Computed values

- Ba2 Ge1 P4 Si1 in P42/nnm: r2SCAN volume 33.9 Å³ per atom